When orthorhombic calcium hafnate (No. 62) is calculated with DFT (r2SCAN), the ρ_calc is 6.98 g/cm³, the decomposition energy (negative if stable) is -38 meV per atom and the energy of cohesion is 7.05 eV atom⁻¹.
When Co3Fe2Mn (No. 123) is calculated with PBEsol+DMFT at 600 K with a fixed double counting, the relative DMFT spectral weight of the magnetic ions at the poorer gap edge (taken as 0 for no gap or a gap set by a wide band) is 0.00 % and the mean persistent Mn moment (DMFT) is 3.38 μ_B.
When the ordered Sr0.75Ca0.25S (201) surface (No. 65) is calculated with r2SCAN+rVV10, the ionization energy is 4.82 eV.
We ran DFT (r2SCAN) on Pd5Ti3 (No. 123) and found that its ΔHf is -0.63 eV atom⁻¹.
When ScAsO3 (No. 62) is calculated with r2SCAN, harmonic, the minimum optical phonon frequency at q = 0 (r2SCAN, imaginary given as negative) is 101 cm^-1, the r2SCAN wavenumber of the highest optical mode at Γ excluding the non-analytical term is 675 cm^-1, the minimum r2SCAN phonon frequency at cell-doubling zone-boundary points (negative if imaginary) is 77 cm^-1, the largest-magnitude imaginary frequency in the r2SCAN phonon spectrum (shown as negative, 0 if none) is 0 cm^-1, the maximum phonon energy ħω_max (r²SCAN) is 763 cm^-1 and the r²SCAN mean phonon frequency is 338 cm^-1.
We ran DFT (PBEsol) on perovskite MoCaO3 and found that its net magnetic moment μ is 0.00 μ_B/atom.
When monoclinic vanadium sesquioxide (start: r²SCAN) is calculated with spin-polarised G0W0 from r2SCAN, the r²SCAN-based G₀W₀ offset of the lowest unoccupied d level above the conduction band edge is 0.00 eV.
When CaAg (Cmcm) is calculated with derived from r2SCAN and from the RPA on the volume (on r2SCAN's orbitals), the RPA contraction is 1.1 %.
We ran DFT (r2SCAN) on Sn4Ni3Y4 (No. 146) and found that its ρ_calc is 6.72 g/cm³, its decomposition energy (negative if stable) is 249 meV per atom, its energy of cohesion is 4.44 eV atom⁻¹ and its electronic DOS g(EF) is 0.56 per eV per atom.
We ran derived from diffusion Monte Carlo on cohesion (with LDA's fixed nodes) and from the RPA on formation and cohesion (on r2SCAN's orbitals) on Sr2OI2 (Ibam) and found that its RPA underbinding in the cohesive energy is 0.18 eV atom⁻¹.
When Sr3PN (Pm-3m) is calculated with DFT (r2SCAN), the ρ_calc is 3.97 g/cm³, the decomposition energy (negative if stable) is 63 meV per atom and the energy of cohesion is 3.69 eV atom⁻¹.
When Pd8Fe3 (No. 12) is calculated with DFT (r2SCAN), the ρ_calc is 10.73 g/cm³, the decomposition energy (negative if stable) is 7 meV per atom, the energy of cohesion is 4.41 eV atom⁻¹ and the electronic DOS g(EF) is 0.49 per eV per atom.